compound & space group & theory & net magnetization [μB/atom] \\
\hline
VSi2I6 & C2/m & rVV10 & 0.33 \\
SrCr$_2$C$_2$ & I4/mmm, No. 139 & GGA-PBEsol & 0.13 \\